{"formula": "beta-Si₃N₄", "case": "N-site H (H_{N}), Wyckoff 2c N site on the threefold axis, charge state -2, H displaced off the site like an interstitial next to a vacancy", "xc": "r2SCAN", "H displacement from the ideal lattice site [Å]": 1.25}